DFT results

trigonal Mo2CrRuN4 (No. 156), (11-20) surface, t_film = 5.6 Å
functional: DFT (PBEsol)
density of states within about 0.2 eV of the Fermi level: 0.630 states/eV per atom

tetragonal HoRu2Ge2 (No. 139), (100) surface, t_film = 4.2 Å
functional: DFT (PBEsol)
remark: doubtful
density of states within about 0.2 eV of the Fermi level: 1.451 states/eV per atom
spin polarisation near the Fermi level: -31.79 %

tetragonal SrRh2Sn2 (No. 129)
functional: DFT (r2SCAN)
density of states within about 0.2 eV of the Fermi level: 0.515 states/eV per atom

tetragonal CaRuRhC2 (No. 119)
functional: SOGGA
density of states within about 0.2 eV of the Fermi level: 0.354 states/eV per atom

orthorhombic Co6Ni3Cu (No. 38), (010) surface, t_film = 12.3 Å
functional: hybrid DFT (HSE06)
density of states within about 0.2 eV of the Fermi level: 0.224 states/eV per atom
spin polarisation near the Fermi level: -12.31 %
largest spin moment on one atom: 2.170 μB

tetragonal RhPd5 (No. 123), (101) surface, t_film = 5.3 Å
functional: DFT (PBEsol)
density of states within about 0.2 eV of the Fermi level: 2.165 states/eV per atom

Ca2N, (11-20) film, about 7 Å thick, with Ba for the outermost Ca
functional: DFT (r2SCAN)
density of states within about 0.2 eV of the Fermi level: 0.404 states/eV per atom

Ca3Al2Si2 (Immm), (100) surface, 10.2 Å film
functional: BLYP
density of states within about 0.2 eV of the Fermi level: 0.764 states/eV per atom

tetragonal Ta2Mo (No. 129), (001) surface, t_film = 9.8 Å
functional: DFT (LDA)
density of states within about 0.2 eV of the Fermi level: 1.204 states/eV per atom

cubic ZrCu2Zn (No. 225), (110) surface, t_film = 10.8 Å
functional: DFT (r2SCAN)
density of states within about 0.2 eV of the Fermi level: 0.417 states/eV per atom

tetragonal Mg3TiNi4 (No. 123), (110) surface, t_film = 6.3 Å
functional: DFT (r2SCAN)
density of states within about 0.2 eV of the Fermi level: 0.652 states/eV per atom

orthorhombic CaRhZn (No. 62), (010) surface, t_film = 4.4 Å
functional: DFT (LDA)
density of states within about 0.2 eV of the Fermi level: 0.473 states/eV per atom